| Crystal | Space group | System | Functional | Result | lab value |
|---|---|---|---|---|---|
| Sb₂Te | P2₁/m | - | rev-vdW-DF2 | total magnetic moment per atom 0.00 μB per atom | - |
| CsDySb₂Te₅ | Pnma | temperature: 300 | r²SCAN+rVV10 | phonon thermal conductivity along the c axis at 300 K from r2SCAN Boltzmann transport calculations 0.33 W m-1 K-1 | - |
| (101̄1) omega-zirconium surface | - | - | r²SCAN+D4 | surface energy per unit area 1.89 J/m2 | Zr (α (hcp), P63/mmc): mean surface energy 1.9 J/m² |
| ordered W₀.₅Mo₀.₅Te₂ | P6̄m2 | carriers: holes | HSE06 | minimum effective mass of holes over all directions at the HSE06 level 0.50 mₑ; m_h* in the heaviest direction (HSE06) 0.83 mₑ; assured DOS mass m_d* for holes from HSE06 0.39 mₑ; hole Fermi surface complexity factor (HSE06) 0.9; assured N_v*K* for holes (HSE06) 0.9; HSE06 minimum direct VB1–VB2 splitting near the VBM 0.22 eV | - |